* NbSe2, two-dimensional (2D) nanosheet, two layers, turned 180°, Se over Nb: PBE+D3(BJ) workfunction 5.55 eV
* VTe2, sheet: PBE+D3(BJ) workfunction 4.49 eV
* YCl, two-dimensional (2D) nanosheet, two layers, parallel, Cl over Y: vdW-DF2 workfunction 4.98 eV
* TiSe2, sheet, two layers, parallel, Se over Se: PBE+D3(BJ) workfunction 5.31 eV
* In2GaSe4, two-dimensional (2D) nanosheet: r²SCAN+D3(BJ) (remark: doubtful) workfunction 4.12 eV
* GeGaSbTe4, two-dimensional (2D) nanosheet, two layers, turned 180°, Te over Sb: rVV10 (remark: doubtful) workfunction 5.04 eV
* Al2PbGeI2, two-dimensional (2D) nanosheet, two layers, parallel, I over Al: PBE+D3(BJ) (remark: doubtful) workfunction 3.83 eV
* ZnAl2S4, two-dimensional (2D) nanosheet, two layers, turned 180°, S over S: HSE06 (remark: doubtful: this k-mesh is coarse for a metal) workfunction 3.14 eV
* NbS2, sheet, two layers, turned 180°, S over a hollow: r2SCAN workfunction 6.24 eV
* HfSTe, sheet, two layers, turned 180°, S over S: PBE+D3(BJ) (remark: doubtful) workfunction 4.66 eV
* In2Te3, two-dimensional (2D) nanosheet, two layers, parallel, Te over a deeper Te: rVV10 workfunction 5.30 eV
* NbSeTe, sheet, two layers, parallel, Se over Te: PBE+D3(BJ) (remark: doubtful) workfunction 5.00 eV
* NbNBr, sheet: PBE+D3(BJ) (remark: doubtful) workfunction 4.80 eV
* TaS2, two-dimensional (2D) nanosheet, two layers, parallel, S over Ta: LDA workfunction 6.10 eV
* CoTe2, two-dimensional (2D) nanosheet, two layers, parallel, Te over a deeper Te: LDA workfunction 4.99 eV
* MoSTe, two-dimensional (2D) nanosheet, two layers, parallel, Te over a hollow: r²SCAN+rVV10 (remark: doubtful) workfunction 6.02 eV
* ScSbSe2Te, two-dimensional (2D) nanosheet, two layers, parallel, Te over Sb: revTPSS (remark: doubtful) workfunction 3.88 eV
* C, two-dimensional (2D) nanosheet, two layers, parallel, C over C: rev-vdW-DF2 (remark: doubtful) workfunction 4.43 eV
* GeBiSbSe4, two-dimensional (2D) nanosheet, two layers, parallel, Se over a deeper Se: rSCAN (remark: doubtful) workfunction 4.85 eV
* InBiPBr, two-dimensional (2D) nanosheet, two layers, parallel, Bi over Br: LDA (remark: doubtful) workfunction 5.37 eV
* NbSSe, two-dimensional (2D) nanosheet, two layers, parallel, Se over a hollow: rSCAN (remark: doubtful) workfunction 6.04 eV
* VAsBr, two-dimensional (2D) nanosheet, two layers, turned 180°, As over a hollow: LDA (remark: doubtful) workfunction 4.41 eV
* ZrSeTe, sheet, two layers, parallel, Se over Zr: LDA+SOC (remark: doubtful) workfunction 5.16 eV
* SnSeTe, two-dimensional (2D) nanosheet, two layers, turned 180°, Te over Sn: LDA (remark: doubtful) workfunction 5.59 eV